DFT results

Calculations on cubic Y4InCu3 in Im-3m with TPSS (remark: doubtful: it includes the strain energy of another functional's geometry) yield a mixing energy relative to YCu and YIn in the Pm-3m structure of 53.28 meV atom⁻¹. With DFT (LDA), we obtain for a (110)-oriented surface of zinc-blende boron phosphide (7.9 Å film) a surface energy of 2.41 J/m2. With PBE+D3(BJ), we obtain for Ge3SnSi2N8 in R-3m an electron effective mass of 0.33 m_0. With PBE+D3(BJ), we obtain for a sheet of BiBr3 in C2/m (1 layer) a computed lowest direct bandgap of 3.143 eV. Calculations on a thin film exposing the (0001) face of carbon dioxide (CO2) (about 8 Å thick) with HSE06@PBE yield a computed E_gap of 7.59 eV. With DFT (LDA), we obtain for a (010)-oriented surface of orthorhombic FeNiB2 in Pmn21 (10.2 Å film) (remark: doubtful: it includes the strain energy of another functional's geometry) a surface energy of 3.24 J/m2. Calculations on neutral Va_H in tetragonal ordered Rb1.5K0.5HF in I4/mmm (32-atom cell, from the pure elements) with DFT-PBEsol yield a formation energy E_f of 1.07 eV. Calculations on rhombohedral yttrium orthoaluminate (YAlO3) in R32 with DFT-PBE yield a computed width of the largest electronic gap close to EF of 4.138 eV and a computed energy gap between occupied and unoccupied states of 4.138 eV. Calculations on neutral Sb_As (site 6 of 7) in monoclinic ordered AlAs0.875Sb0.125 in Pm (32-atom cell) with DFT-PBEsol yield a computed width of the largest electronic gap close to EF of 1.099 eV and a computed energy gap between occupied and unoccupied states of 1.099 eV. With DFT-PBEsol, we obtain for Co_Rh (12-fold site) in trigonal Rh3Si2 in P-3m1 (1 in 18) a substitutional energy of 0.77 eV. With DFT-r2SCAN, we obtain for a (010)-oriented surface of monoclinic ordered Sr0.5Ca0.5Cd2Sb2 in C2/m (4.7 Å film) (remark: doubtful: it includes the strain energy of another functional's geometry) a surface energy of 0.49 J/m2. With DFT (LDA), we obtain for In2GaAlN4 in Pm a computed width of the largest electronic gap close to EF of 0.804 eV and a computed energy gap between occupied and unoccupied states of 0.804 eV.